Calculated properties

TM gives Va_N (q = 0) (next to 5 Ti and 1 V) in C2N2Ti3V [#8] (32-atom cell) a D(E) averaged from about 0.4 eV below to about 0.4 eV above EF of 0.412 states/eV per atom.

LDA gives Ga_Si in NiP2Si [#156] (1 in 9) a D(E) averaged from about 0.4 eV below to about 0.4 eV above EF of 0.387 states/eV per atom.

HISS predicts that Va_Nb (q = 0) (site 1 of 4) in Nb15Ru [#221] (32-atom cell) has a D(E) averaged from about 0.4 eV below to about 0.4 eV above EF of 0.983 states/eV per atom.

OFR2 gives PtTe [R-3m] a D(E) averaged from about 0.4 eV below to about 0.4 eV above EF of 0.459 states/eV per atom.

GGA-PBEsol predicts that IrPdSnZn [#119] has a D(E) averaged from about 0.4 eV below to about 0.4 eV above EF of 0.355 states/eV per atom.

GGA-PBEsol gives a neutral Zr-on-Rh antisite in Zr4RuRh [P4/mmm] (24-atom cell) a D(E) averaged from about 0.4 eV below to about 0.4 eV above EF of 0.973 states/eV per atom.

MS-B86bl gives Ir4Mo5Pt2W [#25] a D(E) averaged from about 0.4 eV below to about 0.4 eV above EF of 0.625 states/eV per atom.

HSE predicts that Zr substituting for Pt in orthorhombic PtSi [Pnma] (25% Zr) has a D(E) averaged from about 0.4 eV below to about 0.4 eV above EF of 0.356 states/eV per atom.

HSE predicts that CaCu2Mg2 [#12] has a D(E) averaged from about 0.4 eV below to about 0.4 eV above EF of 0.365 states/eV per atom.

r²SCAN predicts that a neutral C interstitial in FeIr2 [C2/c] (48-atom cell) has a D(E) averaged from about 0.4 eV below to about 0.4 eV above EF of 0.948 states/eV per atom, a total spin magnetic moment of the cell of 0.002 μB and a largest local spin magnetic moment μ_spin of 3.180 μB.

MS-PBEl gives Nb_Zr in F6ScZr [#225] (1 in 4) a D(E) averaged from about 0.4 eV below to about 0.4 eV above EF of 0.647 states/eV per atom.

HSE gives C2Hf2NTi [#156] a D(E) averaged from about 0.4 eV below to about 0.4 eV above EF of 0.155 states/eV per atom.

r²SCAN gives Mn_Cu (next to 6 Cu, 3 Mg and 3 Sr) in Cu8Mg3Sr [#156] (1 in 24) a D(E) averaged from about 0.4 eV below to about 0.4 eV above EF of 0.370 states/eV per atom, a spin polarization near EF of -6.35 %, a total spin magnetic moment of the cell of 4.166 μB and a largest local spin magnetic moment μ_spin of 4.088 μB.

r2SCAN-L gives S_Sb (6-fold site) in super-Cmcm InSb (1 in 12) a D(E) averaged from about 0.4 eV below to about 0.4 eV above EF of 0.340 states/eV per atom.

r2SCAN+SOC gives Zr_Pt in L12 Pt3Ti [#221] (1 in 24) (remark: doubtful) a D(E) averaged from about 0.4 eV below to about 0.4 eV above EF of 0.584 states/eV per atom.

LAK gives Sn12GaGe17C6 [Cm] a D(E) averaged from about 0.4 eV below to about 0.4 eV above EF of 0.077 states/eV per atom.

BEEF-vdW predicts that Al4Ir3Pt [#123] has a D(E) averaged from about 0.4 eV below to about 0.4 eV above EF of 0.212 states/eV per atom.

MS-PBEl predicts that HfInIr2 [#139] has a D(E) averaged from about 0.4 eV below to about 0.4 eV above EF of 0.216 states/eV per atom.

LDA gives Sc_Hf (q = 0) in Hf2N6Sc3Zr [#12] (36-atom cell) a D(E) averaged from about 0.4 eV below to about 0.4 eV above EF of 0.218 states/eV per atom.

HSE12 gives Pt2Ni5Al7 [P2/m] a D(E) averaged from about 0.4 eV below to about 0.4 eV above EF of 0.254 states/eV per atom.

mBEEF gives a neutral Rh-on-Ni antisite (site 2 of 2) in FeRhNi6 [P-6m2] (24-atom cell) a D(E) averaged from about 0.4 eV below to about 0.4 eV above EF of 0.842 states/eV per atom, a spin polarization near EF of -56.36 %, a total spin magnetic moment of the cell of 25.87 μB and a largest local spin magnetic moment μ_spin of 3.213 μB.

GGA-PBEsol predicts that CoFePt2 [#65] has a D(E) averaged from about 0.4 eV below to about 0.4 eV above EF of 0.950 states/eV per atom, a spin polarization near EF of -51.09 % and a largest local spin magnetic moment μ_spin of 2.998 μB.

GGA-PBEsol predicts that a neutral Pd-on-Zn antisite in Pd8Zn2P [P4/mmm] (44-atom cell) has a D(E) averaged from about 0.4 eV below to about 0.4 eV above EF of 0.691 states/eV per atom.

rVV10 predicts that S_i (q = 0) in Nb2NiS6 [#12] (27-atom cell) has a D(E) averaged from about 0.4 eV below to about 0.4 eV above EF of 0.243 states/eV per atom.

HSE gives Lu_Y in B4Y [#127] (1 in 8) a D(E) averaged from about 0.4 eV below to about 0.4 eV above EF of 0.094 states/eV per atom.

GGA-PBEsol predicts that Co3Fe3Pt2 [#69] has a D(E) averaged from about 0.4 eV below to about 0.4 eV above EF of 1.080 states/eV per atom, a spin polarization near EF of -31.42 %, a GH of 102.6 GPa, a polycrystalline Young's modulus (Hill) of 264.1 GPa, a largest local spin magnetic moment μ_spin of 2.711 μB and a Poisson's ratio (Hill) of 0.287.

GGA-PBEsol predicts that Va_Nb (q = 0) in HfNb2O8Ti [#5] (36-atom cell) has a D(E) averaged from about 0.4 eV below to about 0.4 eV above EF of 0.205 states/eV per atom and a largest local spin magnetic moment μ_spin of 0.000 μB.

optPBE-vdW predicts that Sn_Pd (11-fold site) in GePd2 [#157] (1 in 18) has a D(E) averaged from about 0.4 eV below to about 0.4 eV above EF of 0.255 states/eV per atom.

MVS predicts that Ge_Si (q = 0) in GeLa2Ru2Si [#99] (24-atom cell) has a D(E) averaged from about 0.4 eV below to about 0.4 eV above EF of 0.676 states/eV per atom.

HSE gives Sn_Ge (q = 0) in GeSi2Sn3 [#8] (36-atom cell) a D(E) averaged from about 0.4 eV below to about 0.4 eV above EF of 0.025 states/eV per atom.

GGA-PBEsol predicts that Ni substituting for Pt (site 3 of 4) in HfPt9Zn2 [P4/mmm] (1 in 18) has a D(E) averaged from about 0.4 eV below to about 0.4 eV above EF of 0.720 states/eV per atom.

r2SCAN+SOC predicts that GaHf4In [#124] has a D(E) averaged from about 0.4 eV below to about 0.4 eV above EF of 0.947 states/eV per atom.